DFT results

## gaseous CFCl2Br⁺, doublet, in loosely held pieces, cation of: bromodichlorofluoromethane
ωB97X-D3(BJ) results
Hirshfeld charge on C: 0.24 e
Hirshfeld charge on F: 0.08 e
Hirshfeld atomic charge of each Cl: 0.30 e
Hirshfeld charge on Br: 0.08 e
unpaired spin population on carbon from Hirshfeld analysis: 0.00
unpaired spin population on fluorine from Hirshfeld analysis: 0.00

## the gas-phase reaction Ru(chd)(CO)2 + Si(OH)2(OSiH3)2 → RuH(OSi(OH)(OSiH3)2)(chd)(CO)2, second reactant: a molecular model of a geminal silanol; surface modeled: silica; chd: 1,3-cyclohexadiene
ωB97X-V results
remark: the new group bends back onto the metal, which a surface may not allow
d(H–O) of the broken bond in the product: 2.59 Å
residual H···O Mayer bond order in the product after cleavage of that bond: 0.00
length of the newly formed Ru–H bond in the product: 1.57 Å
Ru–H Mayer bond order in the product (new bond): 0.87
length of the newly formed Ru–O bond in the product: 2.06 Å
Ru–O Mayer bond order in the product (new bond): 0.48